Simulation summary

Within B3LYP-D4/C-PCM with 12 explicit outer waters, [Au(C₆H₄N₃)(H₂O)] dissolved in water (linear, singlet, ligand bound by 1 ring N; ligand, in any protonation state: benzotriazole) is found to have a mean coordination bond length ⟨Au–N(ring)⟩ of 2.006 Å, an Au–water bond distance (avg.) of 2.063 Å, a number of solute–H···OH₂ hydrogen bonds to the outer waters of 2 and a number of hydrogen bonds accepted from outer-sphere water molecules of 2.